Calculations on F8HgK3Rb3 (space group R-3m) with r2SCAN shifted to the HSE06 gap yield a refractive index extrapolated to infinite wavelength of 1.43, a high-frequency dielectric constant ε_∞ of 2.06, a n(589 nm) of 1.44, a double refraction at long wavelengths of 0.001, a birefringence at a wavelength of 589 nm of 0.001 and a V_d of 65.

Calculations on C6H10FNO4 (space group P-1) with r2SCAN+rVV10 shifted to the HSE06 gap yield a refractive index extrapolated to infinite wavelength of 1.57, a high-frequency dielectric constant ε_∞ of 2.47, a n(589 nm) of 1.59, a double refraction at long wavelengths of 0.133, a birefringence at a wavelength of 589 nm of 0.143 and a V_d of 56.

Calculations on Au2BaTe2 (space group I41/amd) with r2SCAN+rVV10 shifted to the HSE06 gap yield a refractive index extrapolated to infinite wavelength of 2.62, a high-frequency dielectric constant ε_∞ of 6.88, a n(589 nm) of 2.89, a double refraction at long wavelengths of 0.223, a birefringence at a wavelength of 589 nm of 0.292 and a lowest photon energy with direct absorption coefficient α_dir ≥ 1 μm⁻¹ of 1.84 eV.

Calculations on EuH6IrNa (space group F-43m) with r2SCAN shifted to the HSE06 gap yield a refractive index extrapolated to infinite wavelength of 2.15, a high-frequency dielectric constant ε_∞ of 4.63, a n(589 nm) of 2.43, a lowest photon energy with direct absorption coefficient α_dir ≥ 1 μm⁻¹ of 1.89 eV, a calculated offset of the absorption onset above the band gap of 0.01 eV and a lowest photon energy with direct absorption coefficient α_dir ≥ 10 μm⁻¹ of 1.93 eV.